Simulation summary

Formula	Space group	Case	Method	Result
Hf2BeB3	Pmm2	-	DFT-r2SCAN	net magnetic moment 0.00 μB per atom
(10-11) hexagonal HfB2 surface	-	-	DFT-r2SCAN	adsorption energy of H by r2SCAN -1.00 eV
arsenopyrite-type FeAsTe	-	-	DFT-r2SCAN	bulk modulus 118 GPa
In2ZrSe3	P21/m	(10-1) surface	r2SCAN+rVV10	ionization potential 4.75 eV
ordered Ga0.5Al0.5N	P3m1	-	a calculation of effective masses (r2SCAN on HSE06's structure, without spin-orbit coupling)	holes' distance to the next band at their edge 0.00 eV
ordered In0.5Al0.5Sb	P-4m2	-	r2SCAN+rVV10	net magnetic moment 0.00 μB per atom
C4H4I2	P-1	-	r2SCAN+rVV10	bulk modulus 10 GPa
(118) MoPt3Si4 surface	Pnma	-	DFT-PBEsol	surface energy 2.00 J/m²
Lu3Co2Al3	Cmcm	-	DFT-r2SCAN	net magnetic moment 0.00 μB per atom
MgZr8	I4/mmm	(001) surface	DFT-r2SCAN	work function 3.51 eV
K4(CO3)2·3H2O	C2/c	(130) surface	DFT-r2SCAN	surface energy 0.34 J/m²
SbAs3Te6	Cm	-	r2SCAN+rVV10	bulk modulus 25 GPa
ScIr3B	Pm-3m	(210) surface	r2SCAN+rVV10	surface energy 2.73 J/m²
(01-15) ZnHfO3 surface	R3c	-	DFT-r2SCAN	surface energy 1.59 J/m²
TaRh	Pmma	-	DFT-r2SCAN	bulk modulus 254 GPa
LaRuSi3	I4mm	-	DFT-PBEsol	net magnetic moment 0.00 μB per atom